crystal  system  method  remark  result
the reaction SiHCl3* → SiHCl2* + Cl* on Si-terminated NbSi2(10-12) precovered with 13.7 Si per nm²  1.53 nm² cell  rev-vdW-DF2  this method missed its lab check on clean surfaces' barriers; the layer has a lower arrangement that the search missed  forward activation barrier from the adsorbed reactant 0.81 eV; transition-state energy referenced to the vapor-phase reactant 0.32 eV
breakdown of surface-bound CH3CH to adsorbed CH3 and CH fragments on (010)-oriented ScSi (Sc/Si surface termination, unit cell edges c < a < b)  -  rev-vdW-DF2  this method missed its lab check  forward activation barrier from the adsorbed reactant 0.94 eV
reaction Rh(C2H4)2(acac)* → Rh(CH3C(O)CHC(CH2)O)(C2H4)2* + H* on Rh(111) precovered with 15.9 Si per nm²  1.57 nm² cell, acac: acetylacetonate  r2SCAN+rVV10//rev-vdW-DF2  the same calculation in rev-vdW-DF2 missed its lab check on clean surfaces' barriers; the slab's lower magnetic state isn't used  forward activation barrier from the adsorbed reactant 1.85 eV; activation energy of the reverse reaction from the separately adsorbed products 3.71 eV; transition-state energy referenced to the vapor-phase reactant 0.80 eV
the reaction Ni(CH3C(O)CHC(CH2)O)* → Ni* + CH3C(O)CHC(CH2)O* on Al-terminated NiAl(100)  -  r2SCAN+rVV10//rev-vdW-DF2  the same calculation in rev-vdW-DF2 missed its lab check  forward activation barrier from the adsorbed reactant 1.14 eV
the reaction Ru(C6H6)* → Ru(cyclo[CCHCHCHCHCH])* + H* on Al/Ru-terminated RuAl(110)  -  r2SCAN+rVV10//rev-vdW-DF2  the same calculation in rev-vdW-DF2 missed its lab check; the slab's lower magnetic state isn't used  forward activation barrier from the adsorbed reactant 0.84 eV
reaction Ni(iPr-dad)2* → Ni(iPr-dad)* + iPr-dad* on Ni/Si-terminated NiSi(010) (axes b < a < c)  iPr-dad: 1,4-diisopropyl-1,4-diazabutadiene  r2SCAN+rVV10//rev-vdW-DF2  the same calculation in rev-vdW-DF2 missed its lab check; the surface itself rearranges; the barrier may be far too high, as the path may not begin at the reactant's lowest pose; the saddle is mainly another motion than the bond's breaking  forward activation barrier from the adsorbed reactant 0.71 eV; transition-state energy referenced to the vapor-phase reactant -3.19 eV
the reaction SiH3CH3* → SiH2CH3* + H* on Si-terminated tetragonal MoSi2(112) precovered with 3.6 (Cp) per nm²  1.65 nm² cell  RPBE//rev-vdW-DF2  the layer rearranges into a higher form than its reference, and a lower one may exist; the search may have missed a lower arrangement of the layer; the reactant is unbound in this method, so this means little  forward activation barrier from the adsorbed reactant 1.64 eV
conversion of surface-bound CH3OH to surface-bound CH3O and one H adatom on Ru(10-15) with acac preadsorbed at an areal density of 1.8 nm⁻²  1.69 nm² cell, acac: acetylacetonate  r2SCAN+rVV10//rev-vdW-DF2  the same calculation in rev-vdW-DF2 missed its lab check on clean surfaces' barriers; the barrier may be too high, as the path starts above the reactants' lowest state  forward activation barrier from the adsorbed reactant 1.36 eV; activation energy of the reverse reaction from the separately adsorbed products 2.01 eV
the reaction SiIOCH3* → SiOCH3* + I* on Si-terminated ZrSi2(021) (axes c < a < b)  -  RPBE//rev-vdW-DF2  -  forward activation barrier from the adsorbed reactant 0.32 eV
the reaction CH3CH2I* → CH3CHI* + H* on Mo(110) precovered with 10.7 F per nm²  1.12 nm² cell  RPBE//rev-vdW-DF2  the layer has a lower arrangement that the search missed; the layer rearranges into a higher form than its reference, and a lower one may exist  forward activation barrier from the adsorbed reactant 1.62 eV
splitting of an acac ligand from adsorbed Ir(acac)3, giving adsorbed Ir(acac)2 and co-adsorbed acac, on the iridium (211) surface precovered with 5.5 NH per square nanometre  1.82 nm² cell, acac: acetylacetonate  optB88-vdW//rev-vdW-DF2  the same calculation in rev-vdW-DF2 missed its lab check on clean surfaces' barriers; the layer rearranges into a higher form than its reference, and a lower one may exist; the search may have missed a lower arrangement of the layer; DFT didn't follow the whole path  forward activation barrier from the adsorbed reactant 1.80 eV; transition-state energy referenced to the vapor-phase reactant 0.38 eV
splitting of CH3N(CH3)CH2CH2* into N(CH3)2* and C2H4* on the Ni2Al3(10-11) surface with aluminum as the outermost layer  -  rev-vdW-DF2  this method missed its lab check  forward activation barrier from the adsorbed reactant 1.24 eV
CH2C(ads) → CHC(ads) + H(ads) on Al/Cu-terminated η2-CuAl(001) in the b < c < a axis setting  -  r2SCAN+rVV10//rev-vdW-DF2  the same calculation in rev-vdW-DF2 missed its lab check  forward activation barrier from the adsorbed reactant 1.05 eV
reaction Cu(hfac)(cod)* → Cu(cyclo[CCH2CH2CHCHCH2CH2CH])(hfac)* + H* on Al-terminated θ-CuAl2(001) precovered with 1.6 hfac per nm²  1.83 nm² cell, cod: 1,5-cyclooctadiene, hfac: hexafluoroacetylacetonate  RPBE//rev-vdW-DF2  the surface itself rearranges; the layer rearranges into a higher form than its reference, and a lower one may exist; an adsorbed state may be short-lived; it may split as it lands; the barrier may be far too high, as the path may not begin at the reactant's lowest pose; the reactant is unbound in this method, so this means little  forward activation barrier from the adsorbed reactant 2.23 eV
AlBr2* → AlBr* + Br* on the Al-terminated D0₂₃ ZrAl3(110) surface  -  r2SCAN+rVV10//rev-vdW-DF2  the same calculation in rev-vdW-DF2 missed its lab check  forward activation barrier from the adsorbed reactant 0.26 eV
the reaction Sc(Me-amd)3* → Sc(CH3NC(CH3)NCH2)(Me-amd)2* + H* on Al/Sc-terminated Al3Sc(111) precovered with 6.9 CH3 per nm²  2.03 nm² cell, Me-amd: N,N'-dimethylacetamidinate  r2SCAN+rVV10//rev-vdW-DF2  the same calculation in rev-vdW-DF2 missed its lab check on clean surfaces' barriers  forward activation barrier from the adsorbed reactant 1.61 eV; transition-state energy referenced to the vapor-phase reactant 0.68 eV